formula  space group  method  formation energy from the elements [eV per atom]
Gd₂CO  #166  GGA-PBE  -1.6
TmPdGe  #44  GGA-PBE  -1.0